Simulation summary

AlN (aluminium nitride), Hf–vacancy defect pair (Hf_Al–V_Al), in its lowest form at each charge; HSE06 hybrid DFT (remark: not checked against measurements); lowest principal value of the defect elastic dipole, q = -2, Fermi energy at the valence-band maximum (expansion positive): -12.0 eV; middle of the three eigenvalues of the elastic dipole P, charge state q = -2, Fermi level pinned at the VBM, P > 0 for expansion: 27.6 eV; largest principal value of the elastic dipole tensor in charge state -2 with the Fermi level at the VBM (positive for lattice expansion): 30.5 eV
hexagonal La2O3 (space group P-3m1), Sc on La's site, in its lowest form at each charge; DD-r²SCAN (remark: not checked against measurements); P_min (q = 0), lowest principal value of the elastic dipole tensor P_ij (P > 0 for expansion): -8.0 eV; intermediate principal elastic dipole component, charge 0 (sign convention: positive = expansive): -8.0 eV; elastic dipole tensor, max. principal value (q = 0, > 0 for expansion): -2.1 eV